Simulation summary

Within DFT-LDA, In3GaTe2Se2 in Cm is found to have an E_form of -0.4 eV atom⁻¹.
Within GGA-PBEsol, PbSc2RuO6 in R3 is found to have an E_form of -2.2 eV atom⁻¹.
Within HSE06 hybrid DFT, NaCsS2 in Imm2 is found to have an E_form of -0.9 eV atom⁻¹.
HgPb4Se2Te3 in R3m was studied in MACE-MPA-0 (machine-learned potential), where its E_form equals -0.4 eV atom⁻¹.
AlTlZnSe3Te in P1 was studied in PET-OMat-S (machine-learned potential), where its E_form equals -0.5 eV atom⁻¹.
MoWSi2 in P2_1/m was studied in r2SCAN+SOC, where its E_form equals -0.2 eV atom⁻¹.
Within MS0, WLaN3 in P2_1/m is found to have an E_form of -1.0 eV atom⁻¹.
Li2CdZnAs2 in R3m was studied in rVV10, where its E_form equals -0.5 eV atom⁻¹.
Within HSE06 hybrid DFT, Nb3Ta2TiN6 in P3m1 (remark: doubtful: it includes the strain energy of another functional's geometry) is found to have an E_form of -1.3 eV atom⁻¹.
Within PET-MAD-S 1.6 (machine-learned potential), AgZn2W in P4/mmm is found to have an E_form of 0.2 eV atom⁻¹.
MoTi2Nb in Fm-3m was studied in HSE06 hybrid DFT (remark: doubtful: it includes the strain energy of another functional's geometry), where its E_form equals 0.1 eV atom⁻¹.
Within GGA-PBEsol, Ga3SrBa2 in P-1 is found to have an E_form of -0.4 eV atom⁻¹.
MnCuYGe2 in I-4m2 was studied in r2SCAN meta-GGA, where its E_form equals -0.6 eV atom⁻¹.
Within MS-PBEl, AuSi in Immm is found to have an E_form of 0.1 eV atom⁻¹.
YLaTe2N6 in Amm2 was studied in rVV10 (remark: doubtful: it includes the strain energy of another functional's geometry), where its E_form equals 0.0 eV atom⁻¹.
AlInSi2S6 in Cm was studied in rVV10, where its E_form equals -0.7 eV atom⁻¹.
AlGaIn6Sb8 in R3m was studied in GGA-PBEsol, where its E_form equals -0.1 eV atom⁻¹.
Cd7S6Se in R3m was studied in PET-OMAD-S+D3(BJ) (machine-learned potential), where its E_form equals -0.6 eV atom⁻¹.
Within r2SCAN meta-GGA, NaIO3 in Pmn2_1 is found to have an E_form of -1.0 eV atom⁻¹. As measured, NaIO3 (Pnma) has a formation enthalpy of -482 kJ/mol (298 K).
GaNiLa in C2/m was studied in DFT-LDA (remark: doubtful: it includes the strain energy of another functional's geometry), where its E_form equals -0.5 eV atom⁻¹.
Al2SiSe in I-42d was studied in PET-OMAD-S (machine-learned potential), where its E_form equals -0.3 eV atom⁻¹.
TiHfC2 in P4/mmm was studied in DFT-LDA, where its E_form equals -1.0 eV atom⁻¹.
Na3Rb2CsP2 in R-3m was studied in revTPSS, where its E_form equals -0.3 eV atom⁻¹.
Within GGA-PBEsol, Ca2BaSi6 in R-3 is found to have an E_form of -0.4 eV atom⁻¹.
Within vdW-DF-cx, Sr6SeSTe4 in C2/m is found to have an E_form of -2.0 eV atom⁻¹.
Within PET-MAD-S 1.6 (machine-learned potential), Ir2SrAs2 in I4/mmm is found to have an E_form of -0.7 eV atom⁻¹.
PbMnY in P6_3/mmc was studied in HSE06 hybrid DFT, where its E_form equals -0.4 eV atom⁻¹.
Within r2SCAN meta-GGA, Sr2IrCuN2 in Pmmm is found to have an E_form of -0.6 eV atom⁻¹.
Hg2SiSe3S in P1 was studied in GGA-PBEsol, where its E_form equals -0.3 eV atom⁻¹.
Within AM05, ReCrB2 in Amm2 (remark: doubtful: it includes the strain energy of another functional's geometry) is found to have an E_form of -0.4 eV atom⁻¹.
WTiBaO6 in P312 was studied in MS1, where its E_form equals -2.9 eV atom⁻¹.
Cs2AgCl in Cmcm was studied in PET-MAD-S 1.6 (machine-learned potential), where its E_form equals -1.1 eV atom⁻¹.